DFT results

Task: estimate the r2SCAN meta-GGA result for Sc3Ir5Si2 (space group P4/mbm).
Answer: (ρλ)_max (worst transport axis) 120 ×10⁻¹⁶ Ω m²

Task: estimate the r²SCAN+rVV10 result for La$_5$YSe$_6$ (space group C2/m, No. 12).
Answer: (ρλ)_max (worst transport axis) 14.5 ×10⁻¹⁶ Ω m²